First-principles data

α-Al2O3 (space group R-3c), Ag on Al's site, charge -1, spin 1/2, about C1 symmetry, nucleus: Al with 6 O at 1.82 to 2.01 Å, 2.83 Å from the atom with the most spin; r²SCAN on HSE06 geometries (remark: the isotropic part lacks core polarization); ²⁷Al isotropic hyperfine coupling constant -5.65 MHz; ²⁷Al dipolar hyperfine coupling b (A_∥ = a_iso + 2b) 0.48 MHz
wurtzite AlN (space group P63mc), S on N's site next to S on N's site, charge -1, spin 1/2, about Cs symmetry, nucleus: Al with 4 N at 1.86 to 1.89 Å, 4.96 Å from the atom with the most spin, mean of 2 alike; hybrid DFT (HSE06) (remark: the isotropic part lacks core polarization); ²⁷Al isotropic hyperfine coupling constant 32.9 MHz; ²⁷Al dipolar hyperfine coupling b (A_∥ = a_iso + 2b) 1.49 MHz